Simulation summary

Task: estimate the r²SCAN+rVV10 result for the reaction EtOH → OEt* + H* (by O-H scission; EtOH = ethanol) on clean ruthenium (0001) surface (1.01 nm² cell) (remark: not checked against measurements).
Answer: energy change of reaction from isolated reactants to adsorbed products -1.74 eV

Q: What does optB88-vdW//rev-vdW-DF2 give for the reaction Al(CH3CH(CH2)CH3)2(CH2CHCH2)* → Al(CH3CH(CH2)CH3)(CH2CHCH2)* + CH3CH(CH2)CH3* on Al/Ni-terminated NiAl(110) (remark: this method puts whole depositions too far uphill)?
A: The reaction energy with each species adsorbed separately is -0.09 eV.

Q: What does RPBE//rev-vdW-DF2 give for the reaction RhO(MeCp)* → RhO* + (MeCp)* on Rh(111) (remark: this method puts whole depositions too far uphill)?
A: The reaction energy with each species adsorbed separately is 0.78 eV.

Q: What does ωB97M-V//r²SCAN+rVV10 give for the reaction GeH4 → GeH3* + H* (with the H going to the surface's O, opening one of the surface's Si-O bonds) on dried a-SiO$_{2}$ with strained, exposed Si sites and 1.4 free OH/nm² (1.45 nm² cell) (remark: not checked against measurements; one patch of a glass that a learned potential made; the slab has a lower form)?
A: The energy change of reaction from isolated reactants to adsorbed products is -1.08 eV.

Task: estimate the r²SCAN+rVV10 result for the reaction [C8H20NSi]* + HfCl4 → Cl* + [C8H20NSi]HfCl3* at a full inhibitor layer of butyl(dimethylamino)dimethylsilane (bound by SiMe2(nBu)(NMe2) → SiC8H20N* + ½ H2; 2.0 per nm²) on clean tungsten (110) surface (1.48 nm² cell) (remark: not checked against measurements).
Answer: energy change of reaction from isolated reactants to adsorbed products 0.38 eV

Task: estimate the rev-vdW-DF2//r²SCAN+rVV10 result for the reaction [C4H10O3P]H* + Hf(NMe2)4 → [C4H10O3P]Hf(NMe2)3* + HNMe2 (Hf(NMe2)4 = tetrakis(dimethylamido)hafnium) at a full inhibitor layer of butylphosphonic acid (bound by BuPO3H2 → PC4H10O3* + H*; 3.8 per nm²) on clean C54-TiSi$_{2}$(001) surface (1.57 nm² cell) (remark: not checked against measurements; other bonds change too; the slab has a lower form).
Answer: energy change of reaction from isolated reactants to adsorbed products -0.94 eV and ΔE$_{rxn}$ (separated reactants → separated products) -0.13 eV

Task: estimate the rev-vdW-DF2 result for the reaction MoF6* → MoF5* + F* on Mo(110) precovered with 7.1 F per nm² (1.12 nm² cell) (remark: this method puts whole depositions too far uphill; the layer rearranges into a higher form than its reference, and a lower one may exist; an adsorbed state may be short-lived; it may split as it lands).
Answer: reaction energy with each species adsorbed separately -1.63 eV

Q: What does RPBE//rev-vdW-DF2 give for the splitting of cyclo[CH$_{2}$CH$_{2}$CH$_{2}$CH$_{2}$CH] into cyclo[CH$_{2}$CH$_{2}$CH$_{2}$CHCH] and atomic hydrogen on silicon-terminated tetragonal MoSi$_{2}$(112) (all species adsorbed) (remark: not checked against measurements)?
A: The reaction energy with each species adsorbed separately is 0.35 eV.

Q: What does optB88-vdW//rev-vdW-DF2 give for the TiF$_{4}$ + AlH$_{3}$ → AlH$_{3}$F + TiF$_{3}$ reaction with all species adsorbed on Al-terminated Al$_{3}$Ti(110) (remark: this method puts whole depositions too far uphill)?
A: The reaction energy with each species adsorbed separately is 0.60 eV.

Task: estimate the r²SCAN+rVV10//rev-vdW-DF2 result for Ir(CF$_{3}$C(O)CC(CF$_{3}$)O)(CO)$_{2}$* → Ir(CO)$_{2}$* + CF$_{3}$C(O)CC(CF$_{3}$)O* on Ir(211) (remark: this method puts whole depositions too far uphill).
Answer: reaction energy with each species adsorbed separately -0.91 eV

Task: estimate the rev-vdW-DF2 result for the loss of one H atom from adsorbed CoH(PF$_{2}$)(PF$_{3}$) to the Al/Co-terminated CoAl(110) surface, leaving Co(PF$_{2}$)(PF$_{3}$)* and H* (remark: this method puts whole depositions too far uphill).
Answer: reaction energy with each species adsorbed separately 0.00 eV

Q: What does RPBE//rev-vdW-DF2 give for the reaction Al(EtCp)* → Al* + (EtCp)* on Al-terminated RuAl(100) (remark: this method puts whole depositions too far uphill)?
A: The reaction energy with each species adsorbed separately is -0.23 eV.

Q: What does r²SCAN+rVV10//rev-vdW-DF2 give for the reaction SiH3N(CH3)2* → SiH2N(CH3)2* + H* on Si-terminated MnP-type RhSi(011) (axes b < a < c) (remark: not checked against measurements)?
A: The reaction energy with each species adsorbed separately is -0.98 eV.

Task: estimate the rev-vdW-DF2//r²SCAN+rVV10 result for the reaction Cl* + H* → HCl(g) (recombinative desorption) at the two atoms of one dimer (Si-Cl and Si-H) on H-precovered Si(001)-(2×1), reaction site excepted, with one Sb atom as the nearest non-bonded top-layer neighbour of like type (no H on Sb, 2.36 nm² cell) (remark: not checked against measurements).
Answer: energy of reaction to the separated products 2.82 eV, reaction energy, final state = products on the surface before desorption 2.52 eV and energy of desorption of the gaseous product 0.30 eV

Q: What does rev-vdW-DF2//r²SCAN+rVV10 give for the reaction O-H* + MoCl5 → O-MoCl4* + HCl at a full inhibitor layer of 1-octanethiol (bound by OctSH + OH* → C8H17S* + H2O; 4.5 per nm²) on amorphous Al$_{2}$O$_{3}$ with 7.2 OH/nm² (1.11 nm² cell) (remark: not checked against measurements; one patch of a glass that a learned potential made; the separated products may be too high; the slab has a lower form)?
A: The ΔE$_{rxn}$ (separated reactants → separated products) is 0.75 eV.

Task: estimate the optB88-vdW//rev-vdW-DF2 result for the surface reaction AlCl3* + CuI* ⟶ AlCl3I* + Cu* on the Al-terminated (001) slab of θ-phase CuAl2 (remark: this method puts whole depositions too far uphill; the surface itself rearranges).
Answer: reaction energy with each species adsorbed separately 0.37 eV

Task: estimate the r²SCAN+rVV10//rev-vdW-DF2 result for scission of TiCl$_{3}$* into TiCl$_{2}$* and Cl* on γ-TiAl(110) terminated by Al (remark: this method puts whole depositions too far uphill; the energy of spin polarization is rev-vdW-DF2's; the slab's lower magnetic state isn't used).
Answer: reaction energy with each species adsorbed separately 0.39 eV

Task: estimate the r²SCAN+rVV10//rev-vdW-DF2 result for the loss of one H atom from adsorbed CH$_{3}$CH$_{2}$CH$_{2}$CH$_{3}$ to the Ni/Si-terminated NiSi(111) surface, leaving CH$_{3}$CH$_{2}$CH$_{2}$CH$_{2}$* and H* (remark: not checked against measurements).
Answer: reaction energy with each species adsorbed separately -1.09 eV

Q: What does optB88-vdW//rev-vdW-DF2 give for the reaction CH3CCH* → CH3CC* + H* on Si-terminated NbSi2(10-12) (remark: not checked against measurements)?
A: The reaction energy with each species adsorbed separately is -0.14 eV.

Task: estimate the ωB97M-V//r²SCAN+rVV10 result for the reaction N-H* + HfCp(NMe2)3 → N-Hf(C5H5)(NMe2)2* + HNMe2 (HfCp(NMe2)3 = (cyclopentadienyl)tris(dimethylamido)hafnium) at a full inhibitor layer of 1,2,4-triazole (bound by triazole + NH2* → C2H2N3* + NH3; 3.4 per nm²) on amorphous Si3N4 with 4.3 NH2 and 4.3 NH per nm² (1.16 nm² cell) (remark: not checked against measurements; its edge-sharing tetrahedra may be unusually reactive; one patch of a glass that a learned potential made; the separated products may be too high; the slab has a lower form).
Answer: ΔE$_{rxn}$ (separated reactants → separated products) -0.51 eV

Task: estimate the r²SCAN+rVV10//rev-vdW-DF2 result for the formation of Mo(CO)* and CO* from Mo(CO)$_{2}$* on the Mo/N-terminated (001) facet of β-phase Mo$_{2}$N (remark: this method puts whole depositions too far uphill; the surface itself rearranges).
Answer: reaction energy with each species adsorbed separately 0.93 eV

Task: estimate the rev-vdW-DF2 result for the reaction SiH3Cl* → SiH3* + Cl* on Si-terminated IrSi(011) (axes b < a < c) (remark: not checked against measurements).
Answer: reaction energy with each species adsorbed separately -1.65 eV

Q: What does r²SCAN+rVV10//rev-vdW-DF2 give for CH$_{3}$C(CH$_{2}$)OH* → CH$_{2}$C(CH$_{2}$)OH* + H* on Ni(111) (remark: not checked against measurements)?
A: The reaction energy with each species adsorbed separately is -0.29 eV.

Q: What does optB88-vdW//rev-vdW-DF2 give for the reaction CH3F* → CH3* + F* on N/Ti-terminated TiN(100) (remark: not checked against measurements)?
A: The reaction energy with each species adsorbed separately is -1.85 eV.

Q: What does RPBE//rev-vdW-DF2 give for cleavage of CHOH* into CH* and OH* on δ-Ni$_{2}$Si(100) terminated by Ni (axis convention b < a < c) (remark: not checked against measurements)?
A: The reaction energy with each species adsorbed separately is -0.49 eV.

Task: estimate the r²SCAN+rVV10//rev-vdW-DF2 result for the reaction Ti(N(CH3)2)2* → Ti(N(CH3)2)* + N(CH3)2* on Si/Ti-terminated Ti5Si3(0001) (remark: this method puts whole depositions too far uphill; run without spin, with rev-vdW-DF2's change with spin added; the program warned about an electronic state).
Answer: reaction energy with each species adsorbed separately -0.06 eV

Q: What does RPBE//r²SCAN+rVV10 give for the etch step (*Si)2(*SiF)Si• + ClF3(g) → (*Si)2(*SiF)SiF + ClF2(g) (the dangling bond taking F from ClF3) on Si(100)(2×1)-F, one F atop each dimer atom (1.18 nm² cell) (remark: not checked against measurements; a structure isn't fully relaxed; other bonds change too)?
A: The ΔE$_{rxn}$ (separated reactants → separated products) is -3.48 eV and the ΔE$_{des}$ of the gaseous product is 1.48 eV.

Task: estimate the r²SCAN+rVV10//rev-vdW-DF2 result for the SiHF$_{2}$* → SiF$_{2}$* + H* step on ruthenium/silicon-terminated CsCl-type RuSi(110) (remark: not checked against measurements).
Answer: reaction energy with each species adsorbed separately 0.24 eV

Task: estimate the rev-vdW-DF2//r²SCAN+rVV10 result for the ligand transfer F* + AlCl(CH3)2 → CH3* + AlFCl(CH3), which hands CH3 to a top Al atom (originally bonded to 4 F and 2 O) on AlOF in amorphous form (1.39 nm² cell) (remark: not checked against measurements; one site of one small amorphous model; the starting site has a lower form).
Answer: ΔE$_{rxn}$ (separated reactants → separated products) 0.36 eV, final-state energy before desorption, relative to the separated reactants -1.51 eV and ΔE$_{des}$ of the gaseous product 1.86 eV

Task: estimate the r²SCAN+rVV10//rev-vdW-DF2 result for the PtSi(011) surface step from PtCl2(CO)2* + SiH3* to PtCl(CO)2* + SiH3Cl* (terminating layer Si, crystal axes b < a < c) (remark: this method puts whole depositions too far uphill; a pose with a barely broken bond is lower; a bond is so stretched that an adsorbate may be little more than its pieces).
Answer: reaction energy with each species adsorbed separately 0.16 eV

Task: estimate the r²SCAN on r²SCAN+rVV10 geometries result for the reaction Si-C + H2O → Si-OH + H-C of one molecule with one Si-C bond in organosilicate glass (SiCOH) with 25% of the bridging O atoms replaced by CH$_{2}$ (Si$_{32}$C$_{16}$O$_{48}$H$_{32}$ supercell) (at one 1.86 Å bond picked as typical, with the attacked Si bonded to 3 O and 1 C, and the leaving C to 2 H and 2 Si at angles of 106°, 109° and 117° to the bond) (remark: the same calculation in r2SCAN+rVV10 missed its lab check on reaction energies; the glass is a bond-switching model).
Answer: product-state energy with the free molecule plus empty glass as the zero of energy (negative = more stable) -0.19 eV

Task: estimate the rev-vdW-DF2//r²SCAN+rVV10 result for the reaction O-H* + Hf(NMe2)4 → O-Hf(NMe2)3* + HNMe2 (Hf(NMe2)4 = tetrakis(dimethylamido)hafnium) at a full inhibitor layer of acetic acid (bound by AcOH + OH* → C2H3O2* + H2O; 4.1 per nm²), less one molecule per cell, on amorphous TiO2 with 4.1 OH per nm² (1.46 nm² cell) (remark: not checked against measurements; one patch of a glass that a learned potential made).
Answer: energy change of reaction from isolated reactants to adsorbed products -2.22 eV and ΔE$_{rxn}$ (separated reactants → separated products) -1.62 eV